Formula & Case & Functional & Remark & O 1s XPS binding energy shift from the all-O average (initial-state approximation, mean of the 7 sites bonded to 2 Ga and 1 Zn) [eV] & O 1s XPS binding energy shift from the all-O average (initial-state approximation, mean of the 10 sites bonded to 1 Ga and 2 Zn) [eV] & O 1s XPS binding energy shift from the all-O average (initial-state approximation, mean of the 17 sites bonded to 2 In and 1 Ga) [eV] & Mean initial-state ΔEB(O 1s) of the 5 atoms bonded to 2 In, 1 Ga and 1 Zn (vs. mean of all O) [eV] & O 1s XPS binding energy shift from the all-O average (initial-state approximation, mean of the 6 sites bonded to 2 In and 1 Zn) [eV] & O 1s XPS binding energy shift from the all-O average (initial-state approximation, mean of the 4 sites bonded to 2 In and 2 Zn) [eV] \\
\hline
low-density a-InGaZnO4 model with ρ = 4.75 g·cm⁻³ & 96 O atoms, defect-free, quenched sample 8 & r²SCAN & not checked against measurements; a learned potential made the glass & 0.16 & -0.13 & 0.01 & 0.27 & -0.37 & -0.11 \\